Simulation summary

r2SCAN+SOC gives tetragonal NbW7 (#123) (at 12 GPa) a D(E) averaged from about 0.2 eV below to about 0.2 eV above E_F of 0.336 states/eV per atom.
PBEsol predicts that In6P3AsSb2 (P3m1) has an enthalpy of formation of -0.11 eV per atom.